1. free-standing HfO2 slab (parent phase: monoclinic P21/c, orientation: (111), cation layers: 5), 2×1 surface cell, no adsorbates: PBEsol on r2SCAN+rVV10 geometries (remark: not checked against measurements) E_surf (mean of both faces) 1.40 J/m², excess energy over the monoclinic bulk crystal (space group P21/c) 425.0 meV per cation, magnitude of the vacuum-level offset between the two faces 0.00 eV